DFT results

unsupported (101) slab of rutile TiO₂ (space group P42/mnm) containing 6 cation layers, (2×1) cell, NH-for-O substitution at a coverage of 2 per 50 Å² on each side; one-shot HSE06 on r2SCAN+rVV10 orbitals and geometries (remark: not checked against measurements); surface formation energy (mean of both faces, relative to the crystal and free NH3 and H2O at 0 K) 1.34 J m⁻²; energy per O-to-NH exchange on the clean film by reaction with NH₃ and loss of H₂O (products minus reactants) 0.366 eV
vacuum-separated Hf₀.₅Zr₀.₅O₂ (011) slab containing 8 cation layers and constructed from the monoclinic structure (space group P21/c), 1 H₂O adsorbed on each side of the slab per 38 Å² cell, alternating Hf and Zr cation planes; r2SCAN on r2SCAN+rVV10 geometries (remark: the same calculation in r2SCAN+rVV10 missed its lab check); surface formation energy (mean of both faces, relative to the crystal and free H2O at 0 K) 0.71 J m⁻²; adsorption energy per H₂O relative to the bare film (negative if favorable) -2.233 eV
nonpolar o-phase (Pbcn) HfO₂ (110) film with 6 layers of metal ions and vacuum on both sides, indices defined for lattice constants 4.9, 5.7, 5.2 Å, nothing adsorbed; LDA on r2SCAN+rVV10 geometries (remark: not checked against measurements); surface formation energy (mean of both faces) 1.62 J m⁻²; energy difference E − Em (m: bulk monoclinic P21/c phase) 515.6 meV per cation; parent bulk phase energy with the monoclinic (P21/c) bulk set to zero 184.9 meV per cation; magnitude of the vacuum potential step across the slab 0.00 eV
freestanding ZrO₂ membrane with (100) faces and 7 cation layers, derived from the antipolar orthorhombic Pbca polymorph, indices defined for lattice constants 10.1, 5.3, 5.1 Å, nothing adsorbed; r2SCAN on r2SCAN+rVV10 geometries (remark: not checked against measurements); surface formation energy (mean of both faces) 1.92 J m⁻²; energy difference E − Em (m: bulk monoclinic P21/c phase) 498.4 meV per cation; parent bulk phase energy with the monoclinic (P21/c) bulk set to zero 39.8 meV per cation; magnitude of the vacuum potential step across the slab 0.12 eV
titanium mononitride(601) surface in Fm-3m, no. 225, vicinal to (100), no surface reconstruction; PBEsol (remark: not checked against measurements); surface formation energy 1.79 J m⁻²
wurtzite AlN (10-10) slab model (space group P63mc, 6 cation layers, no substrate), biaxially strained by +2%, no adsorbates; r2SCAN+rVV10 (remark: not checked against measurements); surface formation energy (mean of both faces, relative to the equally strained crystal) 2.35 J m⁻²; energy relative to the bulk wurtzite (P63mc) phase without strain 412.9 meV per cation; energy of the equally strained crystal that it was cut from relative to the bulk wurtzite (P63mc) phase without strain 21.7 meV per cation; magnitude of the vacuum potential step across the slab 0.00 eV
tantalum disilicide(10-10) surface in P6₄22, no. 181, outer planes as cut: Ta/Si2/Si/Ta2 at depths of 0.0/0.7/1.3/2.1 Å; r2SCAN+rVV10//rev-vdW-DF2 (remark: not checked against measurements); surface formation energy (at mid-range chemical potentials) 2.99 J m⁻²
nickel disilicide(210) surface in Fm-3m, no. 225, outer planes as cut: Ni/Si2/Ni/Si2 at depths of 0.0/0.6/1.2/1.8 Å; rev-vdW-DF2 (remark: not checked against measurements; in this method the crystal is unstable against its neighbouring phases); surface formation energy (at mid-range chemical potentials) 1.58 J m⁻²; surface formation energy (Si-poor limit) 1.58 J m⁻²; surface formation energy (Si-rich limit) 1.57 J m⁻²
tungsten disilicide(112) surface in I4/mmm, no. 139, outer planes as cut: Si/W/Si/Si at depths of 0.0/0.7/1.3/2.0 Å, axes: 3.2 × 3.2 × 7.9 Å; optB88-vdW//rev-vdW-DF2 (remark: not checked against measurements); surface formation energy 2.35 J m⁻²
a free-standing (01-11) film of 6 cation layers cut from hexagonal (P-3m1) La2O3, indexed on a 3.9 × 3.9 × 6.1 Å cell, 2×1 cell, with 1 NH3 taken up on each face per 55 Å² cell; PBEsol on r2SCAN+rVV10 geometries (remark: not checked against measurements); surface formation energy (mean of both faces, relative to the crystal and free NH3 at 0 K) 0.53 J m⁻²; energy relative to the bulk hexagonal (P-3m1) phase and free NH3 at 0 K 151.9 meV per cation; adsorption energy per NH₃ relative to the bare film (negative if favorable) -0.638 eV
molybdenum disilicide(102) surface in I4/mmm, no. 139, outer planes as cut: Si/Si/Mo/Si at depths of 0.0/0.4/0.8/1.2 Å, axes: 3.2 × 3.2 × 7.9 Å; optB88-vdW//rev-vdW-DF2 (remark: not checked against measurements); surface formation energy (at mid-range chemical potentials) 2.47 J m⁻²
hafnium monosilicide(201) surface in Pnma, no. 62, outer planes as cut: Hf/Hf/HfSi/Si at depths of 0.0/0.1/0.7/1.4 Å, axes: 6.9 × 3.8 × 5.2 Å; RPBE//rev-vdW-DF2 (remark: not checked against measurements); surface formation energy (at mid-range chemical potentials) 2.33 J m⁻²
zirconium disilicide(021) surface in Cmcm, no. 63, outer planes as cut: Zr/Zr/Si/Si at depths of 0.0/0.3/0.9/1.3 Å, axes: 3.7 × 14.8 × 3.7 Å; r2SCAN+rVV10//rev-vdW-DF2 (remark: not checked against measurements); surface formation energy (at mid-range chemical potentials) 2.75 J m⁻²